Calculations on GaY₂Lu₂N₅ [R-3m] with r2SCAN+D3(BJ) yield an ε(0) of 60.
With r2SCAN+D3(BJ)-ATM, we obtain for ZnRa₂F₆ [P-3m1] an ε(0) of 12.
Calculations on ThSrBr₆ [R-3] with GGA-PBEsol yield an ε(0) of 8.
With GGA-PBEsol, we obtain for ordered In₀.₅Ga₀.₅N [R-3m] (remark: doubtful) an ε(0) of 48.
With GGA-PBEsol, we obtain for AlCaSiN₃ [P2₁] an ε(0) of 11.
With GGA-PBEsol, we obtain for Pt₂HfO₆ [P-31m] an ε(0) of 17.
With r²SCAN, we obtain for ZnSe [P42/mnm] an ε(0) of 9. Measurements on ZnSe (F-43m) find a static permittivity of 8.7.
With r2SCAN+D3(BJ)-ATM, we obtain for ScAgF4 [P4/mmm] an ε(0) of 12.
Calculations on NaCaAlH6 [F-43m] (on the lattice of NaSrAlH6) with GGA-PBEsol yield an ε(0) of 34.
With GGA-PBEsol, we obtain for HgSiF₆ [R-3] an ε(0) of 7.
Calculations on TiPbF₆ [Fm-3m] (-1.5% axial strain in the [001] direction) with r²SCAN yield an ε(0) of 12.
Calculations on beta-Lu₂Si₂O₇ (under biaxial strain of +3% in the (100) plane) with GGA-PBEsol yield an ε(0) of 9.
With GGA-PBEsol, we obtain for ordered In₀.₅Ga₀.₅S₀.₅Te₀.₅ [Pm] (remark: doubtful) an ε(0) of 22.
Calculations on BaCaS2 [P63/mmc] with r2SCAN+D3(BJ)-ATM yield an ε(0) of 11.
With r²SCAN, we obtain for AlGaV2O8 [C2/m] an ε(0) of 10.
Calculations on TaAsO₅ [P4/nmm] (-1.2% axial strain in the [110] direction) with r²SCAN yield an ε(0) of 14.
With r²SCAN, we obtain for RhAsSe [P2₁3] (under biaxial strain of -0.75% in the (111) plane) an ε(0) of 22.
With GGA-PBEsol, we obtain for Al5C3N [P63mc] (-3% biaxial strain in the (10-10) plane) (remark: doubtful) an ε(0) of 15.
Calculations on ordered Hf₀.₅Zr₀.₂₅Ti₀.₂₅O₂ [Cmm2] (under biaxial strain of -2.4% in the (001) plane) with GGA-PBEsol yield an ε(0) of 58.
Calculations on Mg4ZnS2Se3 [Imm2] (-1.5% biaxial strain in the (001) plane) with GGA-PBEsol yield an ε(0) of 8.
Calculations on Li₄KNBr₂ [R-3m] with GGA-PBEsol (remark: doubtful) yield an ε(0) of 10.
With GGA-PBEsol, we obtain for Ga₄SiO₈ [C2/m] an ε(0) of 11.
Calculations on SnHfZn₂O₆ [R3] with r2SCAN+D3(BJ)-ATM yield an ε(0) of 16.
Calculations on TiO2-II [Pbcn] with r²SCAN yield an ε(0) of 65. Experimentally, TiO2 (phase not stated) has a static permittivity of 90 (ceramic, 293 K).